Calculated properties

We ran optB88-vdW//rev-vdW-DF2 on the reaction SiCH3* → CH3* + Si* on Ni-terminated δ-Ni2Si(100) (axes b < a < c) precovered with 13.4 Si per nm² (slab cell with a surface area of 1.05 nm²) (remark: not checked against measurements; the surface itself rearranges) and found that its reaction energy (each species adsorbed separately) is -0.40 eV.
We ran HSE06 ΔSCF on r2SCAN+rVV10 geometries on an O atom (in HO2Ru; bonded to Ru) of reacted RuO4 (split into HORu (with H from the slab, on C) and 3 × O (on Si)) on CH3–Si(111) with 100% coverage of the atop sites (adsorbate coverage of 0.87 per nm²) (remark: not checked against measurements; other products may be lower; less sure, as electrons probably drifted into a level that the hole pulls down) and found that its core-level O 1s binding-energy shift (relative to O bonded to Ru in gaseous RuO4) is -5.79 eV.
We ran r2SCAN ΔSCF on HSE06 geometries on an N atom (bonded to 4 Ga at 1.91 to 1.99 Å; 2.1 Å from the defect's centre; 1.5 Å into the GaN from the interface at the Ga face (0001) of GaN) at a Ga dangling bond (backed by three N) with added O (charge -1; 0.2 Å into the GaN from the interface at the Ga face (0001) of GaN) in a stack of slab of GaN with SiO2-covered polar faces (remark: atoms' shifts narrowly missed their lab check; one small model of the interface) and found that its core-level N 1s binding-energy shift (relative to the mean line inside the GaN without the defect) is -0.75 eV.
When adsorbed magnesocene on an adsorbate-free Ta(110) surface (coverage 0.81 per nm², reacted: split into MgC10H8 (on Ta) and 2 × H (on Ta), 2 Mg-C and 2 C-H bonds opened) is calculated with r2SCAN+rVV10 (remark: this method missed its lab check; other products may be lower), the reactive adsorption energy from the gas (negative if exothermic) is -5.40 eV.
When the formation of 2 OH* from H2O* and O* on the Al-terminated (10-11) facet of Ni2Al3 is calculated with harmonic transition-state theory on r2SCAN+rVV10//rev-vdW-DF2 (remark: the same calculation in rev-vdW-DF2 missed its lab check on barriers), the log10 of the forward rate constant in s⁻¹ (200 °C, per site at unit coverages) is 10.6, the log10 of the forward rate constant in s⁻¹ (300 °C, per site at unit coverages) is 10.8, the log10 of the forward rate constant in s⁻¹ (400 °C, per site at unit coverages) is 10.9 and the log10 of the backward rate constant in s⁻¹ (300 °C, per site at unit coverages) is 4.7.
When an O atom (bonded to 3 In and 1 Ga; 3.94 Å from the defect) at interstitial H (charge -1; as a hydroxyl; nearest metals Ga at 2.4 Å, In at 2.8 Å, Zn at 2.9 Å, Zn at 3.0 Å and Ga at 3.6 Å) in amorphous In-Ga-Zn oxide (In:Ga:Zn = 3:2:1) is calculated with r2SCAN (remark: not checked against measurements; a learned potential made the glass; it may ionize in a larger cell; metals trap two of the electrons, and in HSE06 such forms are almost never as stable as charge +1; includes a lasting rearrangement of the glass; without the cell's charged background, about 0.2 eV higher per unit of positive charge; with the core hole its sign may differ), the initial-state O 1s binding-energy shift (relative to its element's mean in the defect-free film) is 0.17 eV and the initial-state O 1s binding-energy shift (relative to the same atom without the defect) is -0.37 eV.
We ran r2SCAN+rVV10 on acetylacetone (enol) adsorbed on zinc-blende ZnS(110), with one H2S for each top Zn, a third of them split into SH and H (coverage 0.82 per nm², intact) and found that its net Bader charge on the adsorbate is 0.01 e and its vacuum level shift on adsorption is -0.85 eV.
When Cl-substituted 2H-WSe2 (P63/mmc, 6.25% of the Se sublattice, 2.0×10²¹ dopants/cm³) (bulk layered host at its undoped r2SCAN+rVV10 lattice constants, regularly spaced neutral dopants, without spin-orbit effects) is calculated with HSE06 on r2SCAN+rVV10 geometries (remark: not checked against measurements; the mass is rough, as the band is strongly mixed), the band velocity relative to the undoped band's (corrected for the array's band folding, at the Fermi surface) is 0.90.
We ran r2SCAN on InGaZnO4:Sc (R3m, 11.1% substitution on the In site, [Sc] = 1.4×10²¹ cm⁻³) (Ga, Zn in separate layers, ordered array of neutral dopants, undoped-host r2SCAN cell, site point group Cs) (remark: not checked against measurements; the cell's shape limits the site symmetry) and found that its mean nearest-neighbor distance of Sc is 2.150 Å, its shortest nearest-neighbor distance of Sc is 2.142 Å, its longest nearest-neighbor distance of Sc is 2.158 Å, its displacement of Sc from the lattice site is 0.02 Å and its mean nearest-neighbor distance of the replaced atom in the undoped host is 2.188 Å.
When an O atom (neighbours Ga at 1.88 Å (which has 4 O), Ga at 1.90 Å (4 O), Ga at 1.94 Å (4 O); 2.56 Å from the defect) at an O vacancy (charge 0; the missing O was bonded to 3 Ga; nearest metals Ga at 1.4 Å, Ga at 1.8 Å, Ga at 2.2 Å, Ga at 2.8 Å and Ga at 3.0 Å) in a-Ga2O3 is calculated with r2SCAN (remark: not checked against measurements; a learned potential made the glass; with the core hole its sign may differ), the initial-state O 1s binding-energy shift (relative to its element's mean in the defect-free film) is 0.87 eV and the initial-state O 1s binding-energy shift (relative to the same atom without the defect) is 0.57 eV.
When COOH on Ru(0001) in the presence of preadsorbed acac (2.5 ligands/nm²) (1.59 nm² cell, acac: acetylacetonate) is calculated with RPBE//rev-vdW-DF2 (remark: the same calculation in rev-vdW-DF2 missed its lab check on clean surfaces), the formation energy (against H2O(g), CH4(g) and H2(g)) is 1.62 eV.
We ran r2SCAN on an O atom (bonded to 1 Ga and 2 Zn; 2.90 Å from the defect) at an O vacancy (charge 0; the missing O was bonded to 2 Ga and 1 Zn; nearest metals Ga at 1.3 Å, Ga at 1.5 Å, Zn at 2.6 Å, Zn at 3.1 Å and Zn at 3.1 Å) in amorphous GaZnO_x (Ga/Zn = 1/5) (remark: such values missed their lab check; a learned potential made the glass) and found that its quadrupole coupling C_Q of ¹⁷O is 3.94 MHz and its field-gradient asymmetry η is 0.62.
We ran binary-encounter-Bethe (BEB) theory on G0W0 levels//ωB97X-D3(BJ) on gaseous SiMe2(NH2) (name: amidodimethylsilicon) (remark: not checked against measurements) and found that its total electron-impact ionization cross section at 50 eV is 12.7 Å², its total electron-impact ionization cross section at 70 eV is 13.1 Å², its total electron-impact ionization cross section at 100 eV is 12.5 Å², its total electron-impact ionization cross section at 200 eV is 9.64 Å², its total electron-impact ionization cross section at 500 eV is 5.53 Å² and its total electron-impact ionization cross section at 1000 eV is 3.32 Å².
We ran harmonic transition-state theory on RPBE//rev-vdW-DF2 on the reaction CO* → C* + O* on Si-terminated Mo3Si(110) precovered with 3.0 CO per nm² (slab cell with a surface area of 1.35 nm²) and found that its log10 of the forward rate constant in s⁻¹ (200 °C) is -9.2, its log10 of the forward rate constant in s⁻¹ (300 °C) is -5.5, its log10 of the forward rate constant in s⁻¹ (400 °C) is -2.9 and its log10 of the backward rate constant in s⁻¹ (300 °C, per site at unit coverages) is 2.0.
When Co on Al's site in α-Al2O3 (R-3c) (charge +1, spin 1/2, about C3 symmetry, nucleus: Al with 6 O at 1.84 to 1.98 Å, 2.8 Å from the atom with the most spin, mean of 3 alike) is calculated with DD-PBE0 on HSE06 geometries (remark: the sign means little, as η is near 1), the quadrupole coupling eQVzz/h of ²⁷Al is -1.93 MHz.
We ran r2SCAN+rVV10 on a short-circuited TiN(111)/Al0.67Sc0.33N(0001)/TiN(111) capacitor with a wurtzite film and Ti-terminated electrodes (8 cation planes thick, ordered alloy with zigzag chains of the rarer cation, rock-salt TiN strained to fit the film, abrupt single-domain model, with Ta in place of the metal of the electrode's first plane at its top interface, polarized toward the top interface, at the interface that the polarization points away from) (remark: not checked against measurements; the electrode is strained by up to 5.6%) and found that its distance from the film's outermost cations to the electrode's first plane is 2.46 Å, its buckling of the electrode's first plane is 0.07 Å, its Bader charge of the nearer half of the electrode is 5.76 e/nm², its mean Bader charge of the film's outermost N is -2.18 e and its greatest height of the film's N beyond its outermost cations is 0.87 Å.